Computed values

[r2SCAN+rVV10] (103)-oriented tetragonal Hf4AlSi surface (No. 97): surface energy = 2.6 J/m²
[PBEsol-1/2] orthorhombic InS (No. 58): band gap in PBEsol-1/2 = 1.65 eV [experiment: band gap 2.07 eV (β, orthorhombic, indirect)]
[r2SCAN+rVV10] (112)-oriented tetragonal ZrGeO4 surface (No. 88): surface energy = 1.7 J/m²
[rev-vdW-DF2] Y3CSb (P4/mbm): volume = 23 Å³ per atom
[r2SCAN] orthorhombic Ra2Sc2O5 (No. 55): volume = 16 Å³ per atom
[r2SCAN+U with independent particles and r2SCAN+U's gap, where absorption reaches 1 per μm] monoclinic Dy2VO5 (No. 14): photon energy at which absorption reaches 1 per μm = 1.60 eV
[r2SCAN] monoclinic ZrNF (No. 14): energy of formation = -2.8 eV per atom
[phonons alone in r2SCAN, at 300 K] antiperovskite La3AlN: mean free path of electrons at 300 K in r2SCAN, with any correction for spin-orbit coupling = 6.0 nm, phonon-limited resistivity at 300 K in r2SCAN, with any correction for spin-orbit coupling = 39.58 μΩ cm
[LDA against the same mixture relaxed again] tetragonal Ni4Al (No. 87), compare: mixture: energy in LDA above the mixture of its competing phases = 25 meV per atom
[HSE06] monoclinic Ca6SeS5 (No. 12): net moment = 0.0 μB per atom
[r2SCAN] orthorhombic Cd3Zr2O7 (No. 36): bulk modulus = 165 GPa
[BSE on r2SCAN] orthorhombic Cu2ZnIn2S5 (No. 21), element: S: depth of the S K edge's first peak under the conduction band by the Bethe-Salpeter equation = -0.5 eV, linear dichroism of the S K edge = 0.11 Mb